Simulation summary

DFT (r2SCAN) run on rhombohedral RbLuO2 (rubidium lutetium oxide) (R-3m) finished: density = 7.47 g/cm³, energy above competing phases = -98 meV/atom, cohesive energy = 5.64 eV/atom; vs measured: density = 7.6 g/cm³
DFT (r2SCAN) run on tetragonal intermetallic BaNiGa3 (I4mm) finished: density = 6.50 g/cm³, energy above competing phases = 119 meV/atom, cohesive energy = 3.43 eV/atom, states at Fermi level = 0.55 per eV per atom
DFT (r2SCAN) run on monoclinic LaIr3B2 (lanthanum iridium boride) (C2/m) finished: density = 13.67 g/cm³, cohesive energy = 6.76 eV/atom, states at Fermi level = 0.339 per eV per atom
DFT (PBE) run on Rh2InTe (P4/nmm) finished: density = 8.56 g/cm³, energy above competing phases = 88 meV/atom, cohesive energy = 4.32 eV/atom, states at Fermi level = 0.75 per eV per atom
DFT (r2SCAN) run on tetragonal AcPd2Si2 (actinium palladium silicide) (I4/mmm) finished: density = 8.52 g/cm³, cohesive energy = 5.09 eV/atom, states at Fermi level = 0.461 per eV per atom
DFT (r2SCAN) run on orthorhombic TiRhAs (titanium rhodium arsenide) (Pnma) finished: density = 8.36 g/cm³, energy above competing phases = 52 meV/atom, cohesive energy = 5.28 eV/atom, states at Fermi level = 0.13 per eV per atom
DFT (r2SCAN) run on cubic intermetallic Ca2PdPt (Fm-3m) finished: density = 7.54 g/cm³, cohesive energy = 4.31 eV/atom, states at Fermi level = 0.211 per eV per atom
r2SCAN+rVV10 run on orthorhombic intermetallic LaPt (Cmcm) finished: density = 11.14 g/cm³, energy above competing phases = -95 meV/atom, cohesive energy = 6.41 eV/atom, states at Fermi level = 0.73 per eV per atom